DFT results

According to r2SCAN+rVV10, a free-standing (100) slab of monoclinic (P21/c) HfO₂ with 6 cation layers (surface oxygen replaced by chlorine (2 Cl per O), 1 O exchanged per side per 27 Å²) (remark: not checked against measurements) has a ⟨d_bond⟩ in cation layer 1 from the surface (both faces averaged) of 2.165 Å, a ⟨d_bond⟩ in cation layer 2 from the surface (both faces averaged) of 2.125 Å and a ⟨d_bond⟩ in cation layer 3 from the surface (both faces averaged) of 2.128 Å.